formula  symmetry  theory  remark  direction-averaged hole mass mh (harmonic mean) [m_e]
YGaBN3  #63  rev-vdW-DF2  doubtful  0.818